Calculated properties

## BaSrTiSeS3 (P21)
DFT (PBEsol) results
remark: doubtful: the cell and its end members may not have kept one structure
energy of mixing from BaSrTiS4 and BaSrTiSe4 in the P21/m structure: 9.601 meV/atom